Calculated properties

## orthorhombic (Pca2_1) Hf0.5Zr0.5O2(001) ferroelectric capacitor with Pt(110) electrodes at zero bias, 8 cation planes thick, ordered alloy, fcc Pt strained to fit the film, abrupt single-domain model, polarization counted from cubic fluorite, polarized from bottom to top, with one O vacancy in the outermost layer at the top interface, one per 79 Å², neutral cell, planes counted from the interface that the polarization points away from
r²SCAN+rVV10 results
remark: not checked against measurements; the electrode is strained by up to 5.7%; an electrode reconstructed
mean QTAIM charge of the cations in cation plane 7: 2.66 e
mean QTAIM charge of the cations in cation plane 8: 2.48 e

## short-circuited capacitor of orthorhombic Pca2_1 Hf0.5Zr0.5O2(001) with TaN(001) electrodes, 8 cation planes thick, ordered alloy, rock-salt TaN strained to fit the film, abrupt single-domain model, polarization counted from cubic fluorite, planes counted from the interface that the polarization points away from
r²SCAN+rVV10 results
remark: not checked against measurements; the electrode is strained by up to 6.9%
mean QTAIM charge of the cations in cation plane 7: 2.66 e
mean QTAIM charge of the cations in cation plane 8: 2.44 e

## wurtzite-phase Al0.67Sc0.33N (0001) layer between two grounded Ti-terminated TiN (111) contacts, 8 cation planes thick, ordered alloy with zigzag chains of the rarer cation, rock-salt TiN strained to fit the film, abrupt single-domain model, with 1 N added for each outermost cation at its top interface, polarized away from the top interface, planes counted from the interface that the polarization points away from
r²SCAN+rVV10 results
remark: not checked against measurements; the electrode is strained by up to 5.6%; an electrode reconstructed
mean QTAIM charge of the cations in cation plane 7: 2.22 e
mean QTAIM charge of the cations in cation plane 8: 1.77 e

## short-circuited Pt(111)/wurtzite Al0.67Sc0.33N(0001)/Pt(111) capacitor, 8 cation planes thick, ordered alloy with zigzag chains of the rarer cation, fcc Pt strained to fit the film, abrupt single-domain model, with Si in place of all the outermost cations at its top interface, polarized toward the top interface, planes counted from the interface that the polarization points away from
r²SCAN+rVV10 results
remark: not checked against measurements; an electrode reconstructed
mean QTAIM charge of the cations in cation plane 7: 2.24 e
mean QTAIM charge of the cations in cation plane 8: 2.55 e

## T-phase (P4mm) PbTiO3 (001) layer between two grounded Pt (001) contacts, 17 cation planes thick, ending in PbO, fcc Pt strained to fit the film, abrupt single-domain model, with La in place of all the outermost cations at its top interface, polarized toward the top interface, planes counted from the interface that the polarization points away from
r²SCAN+rVV10 results
remark: not checked against measurements
mean QTAIM charge of the cations in cation plane 7: 1.44 e
mean QTAIM charge of the cations in cation plane 8: 2.31 e
mean QTAIM charge of the cations in cation plane 9: 1.44 e
mean QTAIM charge of the cations in cation plane 10: 2.31 e
mean QTAIM charge of the cations in cation plane 11: 1.44 e
mean QTAIM charge of the cations in cation plane 12: 2.31 e

## wurtzite AlN(0001) capacitor with Mo-terminated MoN(0001) electrodes under short-circuit boundary conditions, 8-cation-layer film, MoN (NiAs structure) strained to the film lattice, abrupt monodomain model, polarization pointing from the first layer to the last
r²SCAN+rVV10 results
remark: not checked against measurements
mean QTAIM charge of the cations in cation plane 7: 2.40 e
mean QTAIM charge of the cations in cation plane 8: 2.14 e

## wurtzite-phase AlN (0001) layer between two grounded Al-terminated CoAl (001) contacts, 8-cation-layer film, CoAl (CsCl structure) strained to the film lattice, abrupt monodomain model, polarization pointing from the first layer to the last
r²SCAN+rVV10 results
remark: not checked against measurements
mean QTAIM charge of the cations in cation plane 7: 2.40 e
mean QTAIM charge of the cations in cation plane 8: 2.09 e

## short-circuited Al(111)/wurtzite Al0.67Sc0.33N(0001)/Al(111) capacitor, 8 cation planes thick, ordered alloy with zigzag chains of the rarer cation, fcc Al strained to fit the film, abrupt single-domain model, with 1/3 O added for each outermost cation at its top interface, polarized toward the top interface, planes counted from the interface that the polarization points away from
r²SCAN+rVV10 results
remark: not checked against measurements; an electrode reconstructed
mean QTAIM charge of the cations in cation plane 7: 2.22 e
mean QTAIM charge of the cations in cation plane 8: 2.12 e

## wurtzite-phase Al0.67Sc0.33N (0001) layer between two grounded Al-terminated IrAl (001) contacts, 8 cation planes thick, ordered alloy with zigzag chains of the rarer cation, CsCl-type IrAl strained to fit the film, abrupt single-domain model, planes counted from the interface that the polarization points away from
r²SCAN+rVV10 results
remark: not checked against measurements; the electrode is strained by up to 5.7%
mean QTAIM charge of the cations in cation plane 7: 2.22 e
mean QTAIM charge of the cations in cation plane 8: 2.02 e

## orthorhombic (Pca2_1) Hf0.5Zr0.5O2(001) ferroelectric capacitor with Mo(110) electrodes at zero bias, 8 cation planes thick, ordered alloy, bcc Mo strained to fit the film, abrupt single-domain model, polarization counted from cubic fluorite, with 1/2 O added and 1/2 H added for each outermost cation at its top interface, polarized toward the top interface, planes counted from the interface that the polarization points away from
r²SCAN+rVV10 results
remark: not checked against measurements
mean QTAIM charge of the cations in cation plane 7: 2.67 e
mean QTAIM charge of the cations in cation plane 8: 2.51 e

## short-circuited Pd(111)/wurtzite GaN(0001)/Pd(111) capacitor, MFM stack with abrupt interfaces, single-domain FE of 8 cation layers, FCC palladium strained to the FE lattice, first layer at the contact with P directed away from the metal
r²SCAN+rVV10 results
remark: not checked against measurements
mean QTAIM charge of the cations in cation plane 7: 1.61 e
mean QTAIM charge of the cations in cation plane 8: 1.40 e

## orthorhombic (Pca2_1) Hf0.5Zr0.5O2(001) ferroelectric capacitor with W(110) electrodes at zero bias, 8 cation planes thick, ordered alloy, bcc W strained to fit the film, abrupt single-domain model, polarization counted from cubic fluorite, with 1/2 O added and 1/2 H added for each outermost cation at its top interface, polarized away from the top interface, planes counted from the interface that the polarization points away from
r²SCAN+rVV10 results
remark: not checked against measurements
mean QTAIM charge of the cations in cation plane 7: 2.66 e
mean QTAIM charge of the cations in cation plane 8: 2.29 e

## short-circuited Au(111)/wurtzite GaN(0001)/Au(111) capacitor, MFM stack with abrupt interfaces, single-domain FE of 8 cation layers, FCC gold strained to the FE lattice, first layer at the contact with P directed away from the metal
r²SCAN+rVV10 results
remark: not checked against measurements
mean QTAIM charge of the cations in cation plane 7: 1.61 e
mean QTAIM charge of the cations in cation plane 8: 1.46 e

## orthorhombic (Pca2_1) ZrO2(001) ferroelectric capacitor with Ru(0001) electrodes at zero bias, 8 cation planes thick, hcp Ru strained to fit the film, abrupt single-domain model, polarization counted from cubic fluorite, planes counted from the interface that the polarization points away from
r²SCAN+rVV10 results
remark: not checked against measurements; the electrode is strained by up to 5.5%
mean QTAIM charge of the cations in cation plane 7: 2.68 e
mean QTAIM charge of the cations in cation plane 8: 2.43 e

## orthorhombic (Pca2_1) Hf0.5Zr0.5O2(001) ferroelectric capacitor with Ti-terminated TiN(111) electrodes at zero bias, 8 cation planes thick, ordered alloy, rock-salt TiN strained to fit the film, abrupt single-domain model, polarization counted from cubic fluorite, with Ti in place of all the outermost cations at its top interface, polarized away from the top interface, planes counted from the interface that the polarization points away from
r²SCAN+rVV10 results
remark: not checked against measurements; the film became distorted at an interface
mean QTAIM charge of the cations in cation plane 7: 2.54 e
mean QTAIM charge of the cations in cation plane 8: 1.97 e

## a shorted capacitor of wurtzite Al0.67Sc0.33N (0001) between Ta-ended TaC(111) electrodes, 8 cation planes thick, ordered alloy with zigzag chains of the rarer cation, rock-salt TaC strained to fit the film, abrupt single-domain model, planes counted from the interface that the polarization points away from
r²SCAN+rVV10 results
remark: not checked against measurements
mean QTAIM charge of the cations in cation plane 7: 2.22 e
mean QTAIM charge of the cations in cation plane 8: 1.72 e

## wurtzite GaN(0001) capacitor with shorted CoAl(110) electrodes, 8-cation-layer film, CoAl (CsCl structure) strained to the film lattice, abrupt monodomain model, polarization pointing from the first layer to the last
r²SCAN+rVV10 results
remark: not checked against measurements
mean QTAIM charge of the cations in cation plane 7: 1.61 e
mean QTAIM charge of the cations in cation plane 8: 1.22 e

## wurtzite-phase Ga0.67Sc0.33N (0001) layer between two grounded Ta-terminated TaN (111) contacts, 8 cation planes thick, ordered alloy with zigzag chains of the rarer cation, rock-salt TaN strained to fit the film, single domain, planes counted from the interface that the polarization points away from
r²SCAN+rVV10 results
remark: not checked against measurements; the electrode is strained by up to 6.5%; an interface reacted
mean QTAIM charge of the cations in cation plane 7: 1.34 e
mean QTAIM charge of the cations in cation plane 8: 0.48 e

## short-circuited Al(111)/wurtzite ZnO(0001)/Al(111) capacitor, 8 cation planes thick, fcc Al strained to fit the film, single domain, planes counted from the interface that the polarization points away from
r²SCAN+rVV10 results
remark: not checked against measurements; an electrode reconstructed; an interface reacted
mean QTAIM charge of the cations in cation plane 7: 0.98 e
mean QTAIM charge of the cations in cation plane 8: -0.23 e

## orthorhombic (Pca2_1) Hf0.5Zr0.5O2(001) ferroelectric capacitor with O-terminated IrO2(100) electrodes at zero bias, 8 cation planes thick, ordered alloy, rutile IrO2 strained to fit the film, abrupt single-domain model, polarization counted from cubic fluorite, polarized from bottom to top, with one O moved from the film's outermost layer into the electrode at the bottom interface, one per 79 Å², neutral cell, planes counted from the interface that the polarization points away from
r²SCAN+rVV10 results
remark: not checked against measurements; the defect is spread over several sites; the film became distorted at an interface
mean QTAIM charge of the cations in cation plane 7: 2.66 e
mean QTAIM charge of the cations in cation plane 8: 2.63 e

## short-circuited capacitor of orthorhombic Pca2_1 HfO2(001) with TaN(001) electrodes, single-domain film with 8 cation layers, abrupt contacts to rock-salt TaN strained to the film's lattice, zero of polarization at cubic fluorite, first layer at the contact that the polarization points away from
r²SCAN+rVV10 results
remark: not checked against measurements; the electrode is strained by up to 6.4%; an electrode reconstructed
mean QTAIM charge of the cations in cation plane 7: 2.64 e
mean QTAIM charge of the cations in cation plane 8: 2.51 e

## a shorted capacitor of polar (Pca21) Hf0.5Zr0.5O2 (001) between O-ended RuO2(100) electrodes, 8 cation planes thick, ordered alloy, rutile RuO2 strained to fit the film, abrupt single-domain model, polarization counted from cubic fluorite, planes counted from the interface that the polarization points away from
r²SCAN+rVV10 results
remark: not checked against measurements; the film became distorted at an interface
mean QTAIM charge of the cations in cation plane 7: 2.66 e
mean QTAIM charge of the cations in cation plane 8: 2.63 e